rev-vdW-DF2 predicts that the decomposition of surface-bound Zn(C$_{2}$H$_{5}$)$_{2}$F to surface-bound Zn(C$_{2}$H$_{5}$)$_{2}$ and fluorine adatom on W(110) (remark: further bonds break past the saddle) has a Zn-F separation at the saddle point for the dissociating bond of 2.54 angstrom, an imaginary frequency of the transition state (magnitude, rigid slab) of 123 cm-1, a net atomic Bader charges summed over the adsorbate in the transition state of -0.84 e and a zero-point energy correction to the forward activation energy of -0.02 eV.